Computed values

[r2SCAN+rVV10] orthorhombic ordered Sr₀.₇₅Ca₀.₂₅Se (Cmmm): minimum calcium–selenium bond distance d_min = 3.03 angstrom, minimum strontium–selenium bond distance d_min = 3.08 angstrom
[r2SCAN] Ca4Ti3O10 (I4/mmm): minimum titanium–oxygen bond distance d_min = 1.92 angstrom, minimum calcium–oxygen bond distance d_min = 2.25 angstrom